r2SCAN run on K₂Zn₂STe₂ (C2/m) finished: energy of formation = -0.99 eV per atom
HSE06 run on ordered Ga₀.₅Al₀.₅Sb₀.₇₅As₀.₂₅ (Pmm2) (remark: doubtful: it includes the strain energy of another functional's geometry) finished: energy of formation = -0.31 eV per atom
LDA run on Cu₂CdSiSe₂Te₂ (Fmm2) (remark: doubtful: it includes the strain energy of another functional's geometry) finished: energy of formation = -0.12 eV per atom
HSE06 run on Mg4PtAgGe2 (P-6m2) finished: energy of formation = -0.30 eV per atom